Calculated properties

Formula, System, Theory, Remark, Mean optical permittivity
tetragonal (P42/nmc) ZrO2 with Be on 3.12% of the cation sites and compensating vacancies on 1.56% of the O sites, "stress-free, one quasi-random Zr31BeO63 cell", r²SCAN, "not checked against measurements; the cell is held, and may deform if free", 4.98